According to DFT (r2SCAN), F diffusion along the Rh(111)/N-terminated TiN(111) coincidence interface (16:13 supercell match, relative rotation 13.9°, with the strain (-0.4% and -0.4%) applied to TiN) (remark: this method missed its lab check; an idealized interface; metastable, as the host can rebuild around the defect; some host atoms leave their sites in the lowest form) has a barrier to interstitial diffusion of F along [-101] of 1.00 eV and a barrier to interstitial diffusion of F along [1-21] of 1.00 eV.